Simulation summary

1. Zn4In3Ga3As6Te4 (Pc): r2SCAN+rVV10 shear modulus 31 GPa, Young's modulus 80 GPa
2. AlSiAs (P3m1): r²SCAN shear modulus 49 GPa, Young's modulus 122 GPa
3. AgBiS2 (P4/mmm): r2SCAN+rVV10 shear modulus 22 GPa, Young's modulus 59 GPa
4. Sr₅EuYAl(BO₃)₆ (P1): r²SCAN shear modulus 50 GPa, Young's modulus 127 GPa
5. Fe₃GaTe₂ (P6₃/mmc): r²SCAN shear modulus 18 GPa, Young's modulus 45 GPa
6. LiAuIn₃Pb (Cmcm): r²SCAN shear modulus 10 GPa, Young's modulus 28 GPa
7. Li₂Mo₃S₄ (P1̄): r²SCAN shear modulus 36 GPa, Young's modulus 90 GPa
8. Zr15WO9N16 (R3): r²SCAN shear modulus 97 GPa, Young's modulus 250 GPa
9. cubic BAs (F4̄3m): r2SCAN+rVV10 shear modulus 138 GPa, Young's modulus 313 GPa; vs observed: shear modulus 128 GPa (cubic), Young's modulus 388 GPa (cubic, single crystal)
10. AlNb₄N₅ (P6₃/mmc): r²SCAN shear modulus 232 GPa, Young's modulus 562 GPa
11. La₂Pt₅B₂ (P4/mmm): LDA shear modulus 55 GPa, Young's modulus 144 GPa
12. orthorhombic perovskite CdTiO₃ (Pnma): r²SCAN shear modulus 98 GPa, Young's modulus 255 GPa; vs observed: shear modulus 98 GPa (perovskite, isotropic aggregate)